DFT results

Calculations on a Zn atom (neighbours O at 1.89, 1.94 and 2.16 Å; H at 1.82 Å; nearest metal Zn at 2.83 Å; 1.82 Å from the defect) at an O vacancy holding two H (charge 0; as two H on metals; the missing O was bonded to 1 In and 3 Zn; nearest metals Zn at 1.9 Å, In at 2.0 Å, Zn at 2.1 Å, Zn at 2.9 Å and Zn at 3.1 Å) in amorphous InGaZnO4 of low density (4.75 g/cm³) with LAK on r2SCAN geometries (remark: such values missed their lab check; a learned potential made the glass) yield a ⁶⁷Zn quadrupole coupling constant (C_Q) of -29.8 MHz and a η$_{Q}$ of 0.51.